Computed values

| crystal | symmetry | case | method | remark | result |
|---|---|---|---|---|---|
| hexagonal Ag$_{5}$Sr | P6/mmm | cell and coordinates from the r²SCAN meta-GGA | r²SCAN + SOC + Boltzmann transport with a constant mean free path | the same calculation in r2SCAN missed its lab check | single-band carrier concentration at 295 K from the absolute value of the mean R$_{H}$ 3.00 ×10²² cm⁻³; Hall-effect mobility at 295 K per nm of carrier mean free path 1.74 cm²/Vs |
| hexagonal Ni$_{3}$Li$_{5}$N$_{3}$ | P$\bar{6}$2m | cell and coordinates from the r²SCAN meta-GGA | PBEsol + Boltzmann transport with a constant mean free path | the same calculation in r2SCAN missed its lab check; so anisotropic that a polycrystal's value can lie far from the mean; numerically unsure, as it hardly conducts in one direction | single-band carrier concentration at 295 K from the absolute value of the mean R$_{H}$ 1.09 ×10²² cm⁻³ |
| rock-salt SnAs | Fm-3m | r2SCAN structure | HSE06 + Boltzmann transport with a constant mean free path | the same calculation in r2SCAN missed its lab check | single-band carrier concentration at 295 K from the absolute value of the mean R$_{H}$ 2.42 ×10²² cm⁻³; Hall-effect mobility at 295 K per nm of carrier mean free path 2.68 cm²/Vs |
| B2 CdAu | Pm$\bar{3}$m | cell and coordinates from the r²SCAN meta-GGA | PBEsol + Boltzmann transport with a constant mean free path | the same calculation in r2SCAN missed its lab check; the lattice has imaginary phonons at 295 K in one or more functionals; the mean Hall coefficient's sign depends on the scattering that is assumed | single-band carrier concentration at 295 K from the absolute value of the mean R$_{H}$ 14.8 ×10²² cm⁻³; Hall-effect mobility at 295 K per nm of carrier mean free path 0.455 cm²/Vs |